Calculated properties

Li3NbO4 (I-43m); the study of doping limits (r2SCAN, against HSE06's band edges); n-type doping limit below the conduction-band bottom: 0.16 eV; p-type doping limit above the valence-band top: 1.36 eV
(02-21)-oriented AlOsRu6Ti6 surface (R-3, no. 148); r²SCAN; surface energy: 3.08 J/m2
AlGd3S6 (Cmc2_1, no. 36); r²SCAN; density: 4.90 g/cm³; energy above competing phases: -15 meV/atom; cohesive energy: 5.44 eV/atom
CoCrO4Sc (P4_122, no. 91); r²SCAN; energy of formation: -2.57 eV/atom
CdMgS2 (R-3m, no. 166); HSE06; calculated band gap: 2.42 eV
F24Mg7RuZn4 (Pmmm, no. 47), H interstitial; r2SCAN, against HSE06's band edges; defect's donor level, below the conduction-band bottom: 3.18 eV; defect's acceptor level, above the valence-band top: 1.59 eV; defect's deepest level, from the nearer band edge: 1.59 eV; formation energy of interstitial H⁺ at the valence-band top: 1.47 eV
H3K3S2Se (P-1, no. 2); r²SCAN; volume: 24.1 Å³/atom
N2NaRe (P-6m2, no. 187); r²SCAN; volume: 10.5 Å³/atom